First-principles data

PBEsol run on Mn2Mo2Cr3Ru (Pmmm, #47), at 3 GPa (remark: doubtful) finished: distance from Mn to its farthest first-shell neighbor = 2.957 angstrom, volume strain ε_V = -1.600 %
PBEsol run on manganese dioxide (Pnnm, #58), ε_biax = +1% in the (001) plane finished: distance from Mn to its farthest first-shell neighbor = 1.894 angstrom, ε_zz (z normal to the (001) plane) = -0.700 %